Task: estimate the r2SCAN result for rhombohedral CuF<sub>6</sub>Sr [R-3m].
Answer: interband ε2 (0.5 eV) 3.3, interband ε2 (0.75 eV) 0.05, interband ε2 (1 eV) 0.44, interband ε2 (1.25 eV) 0.74, interband ε2 (1.5 eV) 1.3 and interband ε2 (2 eV) 2.1